DFT results

Within WC, SrMgOS [#160] is found to have a calculated energy band gap of 2.24 eV.